Computed values

Calculations on an MFM capacitor at 0 V (ferroelectric: tetragonal P4mm PbZr0.5Ti0.5O3 (001), both electrodes: Al (001)) (17 cation planes thick, ending in PbO, ordered alloy, fcc Al strained to fit the film, abrupt single-domain model) with TASK on r2SCAN+rVV10 geometries (remark: the same calculation in r2SCAN+rVV10 missed its lab check; an electrode reconstructed; includes any change in the interface's bonding) yield a change in the electron barrier on polarization switching (pointing away from the electrode minus toward it) of 0.87 eV.

With RPBE on r2SCAN+rVV10 geometries, we obtain for a short-circuited metal-insulator-metal stack (metal: Pd(111), insulator: wurtzite AlN(0001)) (8 cation planes thick, fcc Pd strained to fit the film, abrupt single-domain model) (remark: the same calculation in r2SCAN+rVV10 missed its lab check; includes any change in the interface's bonding) a change in the electron barrier on polarization switching (pointing away from the electrode minus toward it) of 0.36 eV.

Calculations on a short-circuited metal-insulator-metal stack (metal: Ta(111), insulator: wurtzite AlN(0001)) (8 cation planes thick, bcc Ta strained to fit the film, abrupt single-domain model) with r2SCAN+rVV10 (remark: this method missed its lab check; an electrode reconstructed; includes any change in the interface's bonding) yield a change in the electron barrier on polarization switching (pointing away from the electrode minus toward it) of -0.10 eV, a change in the electron barrier on polarization switching (pointing away from the electrode minus toward it, scaled to a thick film) of -0.10 eV and an effective screening length of -0.003 Å.

With spin-polarized r2SCAN+rVV10 on geometries relaxed without spin, we obtain for a shorted capacitor of polar (Pca21) Hf0.5Zr0.5O2 (001) between Ti-ended TiN(111) electrodes (8 cation planes thick, ordered alloy, rock-salt TiN strained to fit the film, abrupt single-domain model, polarization counted from cubic fluorite, with Ti in place of all the outermost cations at its top interface, at the bottom electrode) (remark: the same calculation in r2SCAN+rVV10 missed its lab check; sensitive to spin; includes any change in the interface's bonding) a change in the electron barrier on polarization switching (pointing away from the electrode minus toward it) of 0.38 eV.

With TASK on r2SCAN+rVV10 geometries, we obtain for a shorted capacitor of polar (Pca21) Hf0.5Zr0.5O2 (001) between W(110) electrodes (8 cation planes thick, ordered alloy, bcc W strained to fit the film, abrupt single-domain model, polarization counted from cubic fluorite, with Al in place of all the outermost cations and 1/2 O removed for each outermost cation at its top interface, at the top electrode) (remark: the same calculation in r2SCAN+rVV10 missed its lab check; includes any change in the interface's bonding) a change in the electron barrier on polarization switching (pointing away from the electrode minus toward it) of 1.10 eV.

Calculations on a shorted capacitor of wurtzite Al0.67Sc0.33N (0001) between Ti-ended TiN(111) electrodes (8 cation planes thick, ordered alloy with zigzag chains of the rarer cation, at -1% biaxial strain, rock-salt TiN strained to fit the film, abrupt single-domain model) with RPBE on r2SCAN+rVV10 geometries (remark: the same calculation in r2SCAN+rVV10 missed its lab check; the electrode is strained by up to 6.5%; includes any change in the interface's bonding) yield a change in the electron barrier on polarization switching (pointing away from the electrode minus toward it) of -1.04 eV.

Calculations on a short-circuited metal-insulator-metal stack (metal: Ni(111), insulator: wurtzite GaN(0001)) (8 cation planes thick, fcc Ni strained to fit the film, abrupt single-domain model) with r2SCAN+rVV10 (remark: this method missed its lab check; includes any change in the interface's bonding) yield a change in the electron barrier on polarization switching (pointing away from the electrode minus toward it) of -0.53 eV, a change in the electron barrier on polarization switching (pointing away from the electrode minus toward it, scaled to a thick film) of -0.52 eV and an effective screening length of -0.017 Å.

Calculations on a short-circuited metal-insulator-metal stack (metal: Cu(111), insulator: wurtzite AlN(0001)) (8 cation planes thick, fcc Cu strained to fit the film, abrupt single-domain model) with LDA on r2SCAN+rVV10 geometries (remark: the same calculation in r2SCAN+rVV10 missed its lab check; includes any change in the interface's bonding) yield a change in the electron barrier on polarization switching (pointing away from the electrode minus toward it) of 0.41 eV.

With r2SCAN+rVV10, we obtain for a short-circuited Ru(0001)/Hf0.5Zr0.5O2(111)/Ru(0001) capacitor with a polar Pca2_1 film (6 cation planes thick, ordered alloy, hcp Ru strained to fit the film, abrupt single-domain model, polarization counted from cubic fluorite, with La in place of all the outermost cations and 1/2 O removed for each outermost cation at its top interface, at the bottom electrode) (remark: this method missed its lab check; includes any change in the interface's bonding) a change in the electron barrier on polarization switching (pointing away from the electrode minus toward it) of -0.22 eV, a change in the electron barrier on polarization switching (pointing away from the electrode minus toward it, scaled to a thick film) of -0.22 eV and an effective screening length of -0.030 Å.

Calculations on a metal-ferroelectric-metal stack of (111)-oriented Pca2_1 ZrO2 and N-terminated VN(111) at zero bias (6 cation planes thick, rock-salt VN strained to fit the film, abrupt single-domain model, polarization counted from cubic fluorite) with RPBE on r2SCAN+rVV10 geometries (remark: the same calculation in r2SCAN+rVV10 missed its lab check; the electrode is strained by up to 6.5%; an electrode reconstructed; includes any change in the interface's bonding) yield a change in the electron barrier on polarization switching (pointing away from the electrode minus toward it) of -0.35 eV.

Calculations on a short-circuited metal-insulator-metal stack (metal: Pt(111), insulator: wurtzite Al0.67Sc0.33N(0001)) (10 cation planes thick, ordered alloy with zigzag chains of the rarer cation, fcc Pt strained to fit the film, abrupt single-domain model) with LDA on r2SCAN+rVV10 geometries (remark: the same calculation in r2SCAN+rVV10 missed its lab check; includes any change in the interface's bonding) yield a change in the electron barrier on polarization switching (pointing away from the electrode minus toward it) of -0.28 eV.

Calculations on a zero-bias junction of w-AlN(0001) with Ti-terminated TiN(111) on both sides (10 cation planes thick, rock-salt TiN strained to fit the film, abrupt single-domain model) with TASK on r2SCAN+rVV10 geometries (remark: the same calculation in r2SCAN+rVV10 missed its lab check; sensitive to spin; includes any change in the interface's bonding) yield a change in the electron barrier on polarization switching (pointing away from the electrode minus toward it) of -0.57 eV.

Calculations on a metal-ferroelectric-metal stack of (001)-oriented Pca2_1 Hf0.5Zr0.5O2 and Si-terminated CoSi2(001) at zero bias (6 cation planes thick, ordered alloy, fluorite-type CoSi2 strained to fit the film, abrupt single-domain model, polarization counted from cubic fluorite) with TASK on r2SCAN+rVV10 geometries (remark: the same calculation in r2SCAN+rVV10 missed its lab check; the electrode is strained by up to 5.1%; the film is so thin that its interfaces distort its middle; includes any change in the interface's bonding) yield a change in the electron barrier on polarization switching (pointing away from the electrode minus toward it) of 0.05 eV.

With r2SCAN+rVV10, we obtain for a short-circuited Mo(110)/Hf0.5Zr0.5O2(001)/Mo(110) capacitor with a polar Pca2_1 film (8 cation planes thick, ordered alloy, bcc Mo strained to fit the film, abrupt single-domain model, polarization counted from cubic fluorite, with 1/6 O removed for each outermost cation at its top interface, at the bottom electrode) (remark: this method missed its lab check; includes any change in the interface's bonding) a change in the electron barrier on polarization switching (pointing away from the electrode minus toward it) of 0.23 eV, a change in the electron barrier on polarization switching (pointing away from the electrode minus toward it, scaled to a thick film) of 0.23 eV and an effective screening length of 0.019 Å.

With RPBE on r2SCAN+rVV10 geometries, we obtain for a shorted capacitor of polar (Pca21) ZrO2 (111) between Ru(0001) electrodes (6 cation planes thick, hcp Ru strained to fit the film, abrupt single-domain model, polarization counted from cubic fluorite) (remark: the same calculation in r2SCAN+rVV10 missed its lab check; includes any change in the interface's bonding) a change in the electron barrier on polarization switching (pointing away from the electrode minus toward it) of -0.20 eV.

With TASK on r2SCAN+rVV10 geometries, we obtain for a zero-bias junction of w-Al0.75Sc0.25N(0001) with Ta-terminated TaN(111) on both sides (8 cation planes thick, ordered alloy with zigzag chains of the rarer cation, rock-salt TaN strained to fit the film, abrupt single-domain model) (remark: the same calculation in r2SCAN+rVV10 missed its lab check; an electrode reconstructed; includes any change in the interface's bonding) a change in the electron barrier on polarization switching (pointing away from the electrode minus toward it) of -0.30 eV.

With PBEsol on r2SCAN+rVV10 geometries, we obtain for an MFM capacitor at V = 0 (film: Pca21 HfO2 (001), both electrodes: TiB2 (0001) with B termination) (8 cation planes thick, AlB2-type TiB2 strained to fit the film, abrupt single-domain model, polarization counted from cubic fluorite) (remark: the same calculation in r2SCAN+rVV10 missed its lab check; includes any change in the interface's bonding) a change in the electron barrier on polarization switching (pointing away from the electrode minus toward it) of -0.47 eV.

With LDA on r2SCAN+rVV10 geometries, we obtain for an MFM capacitor at 0 V (ferroelectric: tetragonal P4mm PbTiO3 (001), both electrodes: Pt (001)) (17 cation planes thick, ending in PbO, at -2% biaxial strain, fcc Pt strained to fit the film, abrupt single-domain model) (remark: the same calculation in r2SCAN+rVV10 missed its lab check; includes any change in the interface's bonding) a change in the electron barrier on polarization switching (pointing away from the electrode minus toward it) of 0.62 eV.

With TASK on r2SCAN+rVV10 geometries, we obtain for an MFM capacitor at V = 0 (film: Pca21 Hf0.5Zr0.5O2 (001), both electrodes: TaN (111) with Ta termination) (6 cation planes thick, ordered alloy, rock-salt TaN strained to fit the film, abrupt single-domain model, polarization counted from cubic fluorite) (remark: the same calculation in r2SCAN+rVV10 missed its lab check; the film is so thin that its interfaces distort its middle; an electrode reconstructed; includes any change in the interface's bonding) a change in the electron barrier on polarization switching (pointing away from the electrode minus toward it) of -0.68 eV.

Calculations on a zero-bias junction of w-Al0.67Sc0.33N(0001) with Ta-terminated TaC(111) on both sides (8 cation planes thick, ordered alloy with zigzag chains of the rarer cation, rock-salt TaC strained to fit the film, abrupt single-domain model) with RPBE on r2SCAN+rVV10 geometries (remark: the same calculation in r2SCAN+rVV10 missed its lab check; carriers spilled into the film in r2SCAN+rVV10, so barriers and fields reflect a pinned band edge, not the interface; includes any change in the interface's bonding) yield a change in the electron barrier on polarization switching (pointing away from the electrode minus toward it) of 1.13 eV.

With PBEsol on r2SCAN+rVV10 geometries, we obtain for a shorted capacitor of polar (Pca21) Hf0.5Zr0.5O2 (001) between Ni(110) electrodes (8 cation planes thick, ordered alloy, fcc Ni strained to fit the film, abrupt single-domain model, polarization counted from cubic fluorite) (remark: the same calculation in r2SCAN+rVV10 missed its lab check; includes any change in the interface's bonding) a change in the electron barrier on polarization switching (pointing away from the electrode minus toward it) of -0.52 eV.

Calculations on a short-circuited Zr(0001)/ZrO2(001)/Zr(0001) capacitor with a polar Pca2_1 film (8 cation planes thick, hcp Zr strained to fit the film, abrupt single-domain model, polarization counted from cubic fluorite) with LDA on r2SCAN+rVV10 geometries (remark: the same calculation in r2SCAN+rVV10 missed its lab check; the electrode is strained by up to 6.2%; an electrode reconstructed; includes any change in the interface's bonding) yield a change in the electron barrier on polarization switching (pointing away from the electrode minus toward it) of -0.21 eV.

With TASK on r2SCAN+rVV10 geometries, we obtain for a shorted capacitor of polar (Pca21) HfO2 (001) between N-ended NbN(111) electrodes (8 cation planes thick, rock-salt NbN strained to fit the film, abrupt single-domain model, polarization counted from cubic fluorite) (remark: the same calculation in r2SCAN+rVV10 missed its lab check; an electrode reconstructed; includes any change in the interface's bonding) a change in the electron barrier on polarization switching (pointing away from the electrode minus toward it) of -1.16 eV.

With PBEsol with a finer k-mesh on r2SCAN+rVV10 geometries, we obtain for a short-circuited LaNiO3(001)/Hf0.5Zr0.5O2(001)/LaNiO3(001) capacitor with a polar Pca2_1 film and NiO2-terminated electrodes (8 cation planes thick, ordered alloy, cubic perovskite LaNiO3 strained to fit the film, abrupt single-domain model, polarization counted from cubic fluorite) (remark: the same calculation in r2SCAN+rVV10 missed its lab check; the electrode is strained by up to 6.2%; an electrode reconstructed; a band edge is near the Fermi level in r2SCAN+rVV10, so carriers may spill into the film; includes any change in the interface's bonding) a change in the electron barrier on polarization switching (pointing away from the electrode minus toward it) of 0.23 eV.

With r2SCAN+rVV10, we obtain for a shorted capacitor of polar (Pca21) Hf0.5Zr0.5O2 (001) between Ir(111) electrodes (8 cation planes thick, ordered alloy, fcc Ir strained to fit the film, abrupt single-domain model, polarization counted from cubic fluorite) (remark: this method missed its lab check; the electrode is strained by up to 6.7%; includes any change in the interface's bonding) a change in the electron barrier on polarization switching (pointing away from the electrode minus toward it) of -0.11 eV, a change in the electron barrier on polarization switching (pointing away from the electrode minus toward it, scaled to a thick film) of -0.10 eV and an effective screening length of -0.008 Å.

With PBEsol with a finer k-mesh on r2SCAN+rVV10 geometries, we obtain for a shorted capacitor of wurtzite AlN (0001) between Pt(110) electrodes (8 cation planes thick, fcc Pt strained to fit the film, abrupt single-domain model) (remark: the same calculation in r2SCAN+rVV10 missed its lab check; an electrode reconstructed; includes any change in the interface's bonding) a change in the electron barrier on polarization switching (pointing away from the electrode minus toward it) of 0.12 eV.

With PBEsol on r2SCAN+rVV10 geometries, we obtain for a shorted capacitor of polar (Pca21) HfO2 (001) between LaO-ended LaNiO3(001) electrodes (8 cation planes thick, cubic perovskite LaNiO3 strained to fit the film, abrupt single-domain model, polarization counted from cubic fluorite) (remark: the same calculation in r2SCAN+rVV10 missed its lab check; the electrode is strained by up to 6.6%; an electrode reconstructed; includes any change in the interface's bonding) a change in the electron barrier on polarization switching (pointing away from the electrode minus toward it) of 0.27 eV.

Calculations on a short-circuited Ta(110)/HfO2(001)/Ta(110) capacitor with a polar Pca2_1 film (8 cation planes thick, bcc Ta strained to fit the film, abrupt single-domain model, polarization counted from cubic fluorite) with r2SCAN+rVV10 (remark: this method missed its lab check; includes any change in the interface's bonding) yield a change in the electron barrier on polarization switching (pointing away from the electrode minus toward it) of -0.48 eV, a change in the electron barrier on polarization switching (pointing away from the electrode minus toward it, scaled to a thick film) of -0.43 eV and an effective screening length of -0.035 Å.

Calculations on a (001)-oriented SrRuO3/P4mm-PbTiO3/SrRuO3 heterostructure with RuO2-terminated electrodes under short-circuit boundary conditions (17 cation planes thick, ending in PbO, at -2% biaxial strain, cubic perovskite SrRuO3 strained to fit the film, abrupt single-domain model) with LDA on r2SCAN+rVV10 geometries (remark: the same calculation in r2SCAN+rVV10 missed its lab check; sensitive to spin; carriers spilled into the film in r2SCAN+rVV10, so barriers and fields reflect a pinned band edge, not the interface; includes any change in the interface's bonding) yield a change in the electron barrier on polarization switching (pointing away from the electrode minus toward it) of 1.49 eV.

With PBEsol with a finer k-mesh on r2SCAN+rVV10 geometries, we obtain for a short-circuited Ta(110)/ZrO2(001)/Ta(110) capacitor with a polar Pca2_1 film (8 cation planes thick, bcc Ta strained to fit the film, abrupt single-domain model, polarization counted from cubic fluorite) (remark: the same calculation in r2SCAN+rVV10 missed its lab check; includes any change in the interface's bonding) a change in the electron barrier on polarization switching (pointing away from the electrode minus toward it) of -0.16 eV.

Calculations on a shorted capacitor of polar (Pca21) ZrO2 (111) between Ti(0001) electrodes (6 cation planes thick, hcp Ti strained to fit the film, single domain, polarization counted from cubic fluorite) with RPBE on r2SCAN+rVV10 geometries (remark: the same calculation in r2SCAN+rVV10 missed its lab check; the electrode is strained by up to 7.4%; an electrode reconstructed; an interface reacted; includes any change in the interface's bonding) yield a change in the electron barrier on polarization switching (pointing away from the electrode minus toward it) of -0.08 eV.

With spin-polarized r2SCAN+rVV10 on geometries relaxed without spin, we obtain for a wurtzite-structured Al0.67Sc0.33N(0001) thin film with titanium (0001) top and bottom electrodes shorted together (8 cation planes thick, ordered alloy with zigzag chains of the rarer cation, hcp Ti strained to fit the film, single domain) (remark: the same calculation in r2SCAN+rVV10 missed its lab check; an electrode reconstructed; an interface reacted; includes any change in the interface's bonding) a change in the electron barrier on polarization switching (pointing away from the electrode minus toward it) of -0.27 eV.